At the DFT (r2SCAN) level, boundary diffusion of Si along the Σ5 (001) TGB in face-centered cubic Rh (remark: this method missed its lab check) shows an energy change on segregation from the lowest-energy site in bulk Rh (negative if energetically favourable) of -0.56 eV.
According to PBE0-D3(BJ) on r2SCAN+rVV10 geometries, one N2 molecule in amorphous SnO2 (at one cell's bottleneck, in a ring of 6 Sn and 6 O atoms, centred 1.28 Å from the nearest atom of the undisturbed glass, closest contact N to O 2.17 Å) (remark: not checked against measurements; a learned potential made the glass; bonds of the glass change; for the intact gas, which may also react with the glass; a lower path may be missing) has a gas permeation barrier, taken as the maximum insertion energy along the easiest path through the glass with respect to the free gas of 4.85 eV and an Ea for diffusion (highest transition state on the easiest route through the glass vs. the most stable site) of 2.80 eV.
At the RPBE level, a single W adatom on the Cu(111) surface alloy with 25 at.% Si in the outermost layer (remark: the same calculation in r2SCAN+rVV10 missed its lab check on metal adatoms; functionals disagree on its spin; the added element's arrangement is assumed) shows an adatom adsorption energy E_ads (gas-phase atom as zero, negative if bound) of -3.315 eV.
At the TASK level, an As vacancy near the interface of Al2O3 on As-terminated GaAs(001) (6.5 Å into the GaAs from interface 1, the upper As-terminated (001) face of GaAs against Al2O3, at a site bonded to 4 Ga) (remark: one site in one model; the same calculation in HSE06 missed its lab check) shows a U_eff (q = +2) of -0.47 eV and a U_eff (q = +1) of 1.30 eV.
According to r2SCAN on r2SCAN+rVV10 geometries, a Si atom (bonded to 4 Cl, and to 2 O of the surface) of intact adsorbed SiCl4 on (10-10)-oriented AlN whose outermost Al atoms each carry one OH and whose outermost N atoms each carry one H (surface coverage 1.08 nm⁻²) (remark: the surface is metastable, as it has a lower form; at best metastable, as a reacted form is lower) has a Bader atomic charge q(Si) in the electronic ground state of 2.96 e, a Bader atomic charge q(Si) in the core-hole final state, hole charge counted of 2.33 e and an extra electrons in the adsorbate's Bader volumes with the core hole relative to the ground state (overestimate of charge transfer) of 0.34.
According to DFT (r2SCAN), an O vacancy near the interface of nitrided SiO2 on the polar faces of 4H-SiC (0.6 Å into the amorphous SiO2 from interface 2, the C face, (000-1), of 4H-SiC against nitrided SiO2, total charge 0, reaction: Si-C + H2 → Si-H + H-C) (remark: one path at one site in one model; may include a change elsewhere in the stack; not checked against measurements) has an ETS − E(site⁰) − E(H2, gas) of 2.39 eV and a final-state energy relative to the isolated neutral site and gas-phase H2 of 0.00 eV.
At the r2SCAN on HSE06 geometries level, a Tc atom occupying a Mg lattice site in B1 MgO (charge +3, spin 1, about D4h symmetry, nucleus: Mg with 6 O at 2.03 to 2.18 Å, 3.06 Å from the atom with the most spin, mean of 8 alike) shows a ²⁵Mg quadrupolar coupling constant CQ of -2.85 MHz and a net spin within the atom's Voronoi cell of 0.004 electrons.
At the HSE06 on r2SCAN geometries level, an O atom (bonded to 1 In, 2 Ga and 1 Zn; 3.44 Å from the defect) at interstitial H (charge +1; as a hydroxyl; nearest metals Zn at 2.3 Å, Zn at 2.6 Å, In at 2.7 Å, Ga at 2.7 Å and Zn at 2.7 Å) in a-InGaZnO4 (cooling rate 270 K/ps) (remark: such values missed their lab check; a learned potential made the glass) shows a ¹⁷O NMR quadrupolar coupling parameter C_Q of 3.04 MHz.
At the rev-vdW-DF2 level, the step in which adsorbed cyclo[CH2CH2CH2CH2CH2CH2CH2CH] gives up H to the Al/Cu-terminated η2-CuAl(001) surface (axes b < c < a), leaving cyclo[CH2CH2CH2CH2CH2CH2CHCH]* (remark: this method missed its lab check) shows a forward activation barrier from the adsorbed reactant of 1.04 eV.
At the PBEsol on r2SCAN geometries level, Sn interstitial migration in Ta2C (P-3m1) (remark: not checked against measurements) shows an in-plane migration barrier, (001) plane of 3.15 eV, an Em (3D), upper bound of 4.18 eV and a formation energy of the highest transition state for Sn migration, referenced to bulk Sn of 11.41 eV.
According to r2SCAN-D4/SMD//B3LYP-D4, the aqueous cleavage of the Si-N bond of Si(SiH3)3-NHSiH3 (a cluster model of silicon-rich nitride) by HF2⁻ (3 further explicit waters, etchant at 1 mol/L, associative path) (remark: this method missed its lab check; no saddle was found, so a constrained structure stands in for it) has a ΔG‡(TS2) with respect to the separated reactants for Si–N bond scission at 25 °C of 12.1 kJ/mol.
According to HSE06 on r2SCAN geometries, an O atom (bonded to 4 In at 2.13 to 2.27 Å) in a-In2O3 (non-defective cell, melt-quench realization 7) (remark: such values missed their lab check; a learned potential made the glass) has a ¹⁷O NMR quadrupolar coupling parameter C_Q of 1.82 MHz.